We ran PBEsol (partly with r²SCAN force constants) + T-matrix and Boltzmann transport on an O-on-N substitution in beta-Si3N4 (N 2c site on the threefold axis, -1 charge state, free-carrier scattering neglected, defect concentration 1 × 10²⁰ cm⁻³, directionally averaged) (remark: the same calculation in r2SCAN missed its lab check on dopants that give free carriers; this method makes the pure crystal's conductivity far too high) and found that its κ_L (300 K, defect mass perturbation only) is 162 W m⁻¹ K⁻¹.